Calculated properties

orthorhombic Pr$_{2}$CoC (Immm, orthorhombic) by r2SCAN meta-GGA => modulus of rigidity 27 GPa, Young's modulus 68 GPa
Ru3Pt (P-6m2) by r2SCAN meta-GGA => modulus of rigidity 148 GPa, Young's modulus 384 GPa
monoclinic Cu$_{2}$GeO$_{3}$ (Cc, monoclinic) by r2SCAN meta-GGA => modulus of rigidity 24 GPa, Young's modulus 65 GPa
rhombohedral CuGeAsSe (R3m, rhombohedral) by r2SCAN meta-GGA => modulus of rigidity 32 GPa, Young's modulus 83 GPa
orthorhombic TmMn$_{4}$Si$_{2}$ (Cmmm, orthorhombic) by r2SCAN meta-GGA => modulus of rigidity 81 GPa, Young's modulus 193 GPa
Li4ZnN2 (R-3m) by r2SCAN meta-GGA => modulus of rigidity 48 GPa, Young's modulus 118 GPa
tetragonal Mn$_{2}$Rh (I4/mmm, tetragonal) by r2SCAN meta-GGA => modulus of rigidity 72 GPa, Young's modulus 182 GPa
orthorhombic Sc$_{6}$Ni$_{2}$Si (Immm, orthorhombic) by r2SCAN meta-GGA => modulus of rigidity 36 GPa, Young's modulus 95 GPa
monoclinic Ba$_{2}$P$_{7}$I (P2$_{1}$/m, monoclinic) by r2SCAN meta-GGA => modulus of rigidity 17 GPa, Young's modulus 42 GPa
hexagonal Ti$_{2}$ReAl$_{3}$ (P6$_{3}$/mmc, hexagonal) by r2SCAN meta-GGA => modulus of rigidity 101 GPa, Young's modulus 248 GPa
TmCu3Ni4O12 (Im-3) by r2SCAN meta-GGA => modulus of rigidity 101 GPa, Young's modulus 265 GPa
tetragonal Ti$_{4}$CrC$_{4}$ (I4/m, tetragonal) by r2SCAN meta-GGA => modulus of rigidity 163 GPa, Young's modulus 385 GPa
orthorhombic Th$_{2}$PdSi$_{3}$ (Fmmm, orthorhombic) by r2SCAN meta-GGA => modulus of rigidity 74 GPa, Young's modulus 187 GPa
β-silver gallate by r2SCAN+rVV10 => modulus of rigidity 15 GPa, Young's modulus 42 GPa
cubic Mg$_{3}$FeO$_{4}$ (Pm$\bar{3}$m, cubic) by r2SCAN+U => modulus of rigidity 84 GPa, Young's modulus 217 GPa
tetragonal Cr$_{5}$B$_{3}$ (I4/mcm, tetragonal) by r2SCAN meta-GGA => modulus of rigidity 216 GPa, Young's modulus 527 GPa
cubic Ba$_{2}$CaMoO$_{6}$ (Fm$\bar{3}$m, cubic) by r2SCAN meta-GGA => modulus of rigidity 69 GPa, Young's modulus 173 GPa
Mg6SiO8 (Fm-3m) by r2SCAN meta-GGA => modulus of rigidity 121 GPa, Young's modulus 289 GPa
olivine-type Mn2SiS4 (Pnma) by r2SCAN meta-GGA => modulus of rigidity 31 GPa, Young's modulus 80 GPa
monoclinic RbSbO$_{2}$ (C2/c, monoclinic) by r2SCAN meta-GGA => modulus of rigidity 15 GPa, Young's modulus 39 GPa
CsCl-type ScPt by r2SCAN meta-GGA => modulus of rigidity 45 GPa, Young's modulus 122 GPa
tetragonal ZnGaAlS$_{4}$ (I$\bar{4}$, tetragonal) by r2SCAN meta-GGA => modulus of rigidity 31 GPa, Young's modulus 78 GPa
hexagonal Zr$_{5}$Sn$_{4}$ (P6$_{3}$/mcm, hexagonal) by r2SCAN meta-GGA => modulus of rigidity 68 GPa, Young's modulus 170 GPa
cubic RuSn (P2$_{1}$3, cubic) by r2SCAN meta-GGA => modulus of rigidity 81.6 GPa, Young's modulus 211 GPa
monoclinic Cd$_{2}$Ge$_{2}$Sb$_{3}$N (C2, monoclinic) by r2SCAN meta-GGA => modulus of rigidity 20.3 GPa, Young's modulus 55 GPa
Pb3SnTe4 (P4/mmm) by r2SCAN+rVV10 => modulus of rigidity 28.4 GPa, Young's modulus 70 GPa
Cd4TeSe3 (Pmm2) by r2SCAN+rVV10 => modulus of rigidity 14 GPa, Young's modulus 39 GPa
B1 sodium fluoride by r2SCAN meta-GGA => modulus of rigidity 35 GPa, Young's modulus 87 GPa; vs observed: shear modulus = 31.4 GPa, Young's modulus = 76 GPa
hexagonal Sr$_{3}$SbBO$_{3}$ (P6$_{3}$/mmc, hexagonal) by r2SCAN meta-GGA => modulus of rigidity 39 GPa, Young's modulus 95 GPa
rhombohedral ordered Sr$_{0.25}$Ca$_{0.75}$O (R$\bar{3}$m, rhombohedral) by r2SCAN meta-GGA => modulus of rigidity 74 GPa, Young's modulus 182 GPa
monoclinic KSbS$_{2}$ (C2/c, monoclinic) by r2SCAN+rVV10 => modulus of rigidity 9 GPa, Young's modulus 24 GPa
LiFeMoO4Cl (P21/m) by r2SCAN+U => modulus of rigidity 25 GPa, Young's modulus 65 GPa